Computed values

## Ta5WPt2 (space group P-4m2, no. 115)
HSE06 results
remark: doubtful: it includes the strain energy of another functional's geometry
E_mix (ref. W3Pt and Ta3Pt, both Pm-3n): -13.17 meV/atom